Simulation summary

formula, space group, functional, electronic permittivity in HSE06
monoclinic Cs2RbHf3Ge3SbO16, No. 8, "HSE06, on the structure from r2SCANh", 2.46
rhombohedral Li3Ti4PdPt3In3Sn, No. 160, "HSE06, on the structure from r2SCAN+rVV10", 18.94
RbErMgBr6, P312, "HSE06, on the structure from r2SCAN+rVV10", 2.81
orthorhombic LaInO3, No. 62, "HSE06, on the structure from r2SCAN", 4.22
orthorhombic KNa5(O2)3, No. 38, "HSE06, on the structure from r2SCAN", 2.31